Crystal, Symmetry, Case, Functional, Remark, Result
amorphous oxide of Ga and Zn in the atomic ratio 1:2, -, "Zn atom (bonded to 4 O; 3.61 Å from the defect) at an O vacancy holding one H (charge +1; as H on metal; the missing O was bonded to 1 Ga and 3 Zn; nearest metals Ga at 1.9 Å, Zn at 2.0 Å, Zn at 2.5 Å, Zn at 2.6 Å and Zn at 3.5 Å)", HSE06 on r²SCAN geometries, such values missed their lab check; a learned potential made the glass, quadrupole coupling C_Q of ⁶⁷Zn -21.7 MHz
β-Ga2O3, -, "Co_Ga, Wyckoff letter i, multiplicity 4, first shell of 6 O, mean neighbour distance 2.00 Å, atoms exchanged with the pure elements", HSE06, a hybrid suits this metal reservoir poorly; not checked against measurements, formation energy with Fermi level at valence band top (charge +1) 0.86 eV; formation energy with Fermi level at valence band top (charge -1) 4.32 eV
"β-Si3N4(0001) (OH: 6.0 nm⁻², NH: 6.0 nm⁻²)", -, "etch step (*N)2(*NH)Si(OH) + H2O(g) + H2O(g) → (*N)(*NH)Si(OH)2 + *NH + H2O(g) (H2O breaking the Si-N back bond (to *N), with a second H2O as the proton's relay), cell area 1.50 nm²", transition-state theory on HSE06-D3(BJ)//r²SCAN+rVV10, "r2SCAN+rVV10 missed its lab check on barriers; the surface is metastable, as it has a lower form", "log10 of the rate constant of crossing the barrier in s⁻¹ (from the adsorbed state, 25 °C) -24.4; log10 of the rate constant of crossing the barrier in s⁻¹ (from the adsorbed state, 250 °C) -9.1; log10 of the rate constant of crossing the barrier in s⁻¹ (from the adsorbed state, 600 °C) -1.0"
reaction Al(CH3)2Cl* → Al(CH3)Cl* + CH3* on Al-terminated γ-TiAl(110) precovered with 3.7 CH3CH(CH3)O per nm², -, supercell area of 1.37 nm², rev-vdW-DF2, "this method missed its lab check on clean surfaces' barriers; the layer rearranges into a higher form than its reference, and a lower one may exist; the search may have missed a lower arrangement of the layer; any barrier to entering the layer is left out; no saddle, as the path falls straight to the products", energy of the proposed path's top relative to the gas-phase reactant -0.23 eV
amorphous indium zinc oxide (1:1 In:Zn) with one O replaced by N, -, -, HSE06, "a learned potential made the glass; not checked against measurements, and a related check on crystals missed; the sites that gave a value needn't be typical", "standard deviation over sites of the reaction energy of filling the O vacancy (from ½N2, charge 0 when empty and -1 when filled, Fermi level at the conduction band minimum) 0.36 eV"
Mo3Al intermetallic, "Pm-3n, cubic", "freestanding 0.97-nm-diameter nanowire oriented along the [100] direction, 24 atoms per unit cell, composition Al6Mo18", RPBE on rescaled r²SCAN geometries, functionals differ widely on its moments, largest atomic magnetic moment 0.37 μB; lowest atomic magnetic moment (negative if opposed to the largest) -0.06 μB; net sum of the atomic magnetic moments (per 24-atom cell) 1.58 μB
uncovered (110) face of molybdenum, -, "Co atom (in C11H10Co2O5; bonded to 4 C and Co, and to Mo of the surface) of the adsorbed product of the step CCTBA → CO* + C11H10Co2O5* (CCTBA dissociates at its Co-C bond), θ = 0.89 nm⁻²", r²SCAN ΔSCF on r²SCAN+rVV10 geometries, not checked against measurements; the product may have lower forms; less sure for a transition metal in a compound, "core-level Co 2p3/2 binding-energy shift (relative to Co bonded to 5 C and Co in gaseous CCTBA, after adding the adsorbate-free surface's work function) -3.00 eV; initial-state part of the Co 2p3/2 shift (relative to Co bonded to 5 C and Co in gaseous CCTBA, after adding the adsorbate-free surface's work function) -0.66 eV; final-state (screening) part of the Co 2p3/2 shift (relative to Co bonded to 5 C and Co in gaseous CCTBA, after adding the adsorbate-free surface's work function) -2.34 eV"
fluorinated monoclinic HfO2(001) with 7.6 × 10¹⁴ bridging F atoms/cm², -, "N atom (bonded to H and 2 Si) of intact adsorbed SiMe3(NHSiMe3), θ = 0.95 nm⁻²", r²SCAN ΔSCF on r²SCAN+rVV10 geometries, "not checked against measurements; one of several forms of this termination; the surface is metastable, as it has a lower form", core-level N 1s binding-energy shift (relative to N bonded to H and 2 Si in gaseous SiMe3(NHSiMe3)) 0.04 eV; initial-state part of the N 1s shift (relative to N bonded to H and 2 Si in gaseous SiMe3(NHSiMe3)) 0.93 eV; final-state (screening) part of the N 1s shift (relative to N bonded to H and 2 Si in gaseous SiMe3(NHSiMe3)) -0.89 eV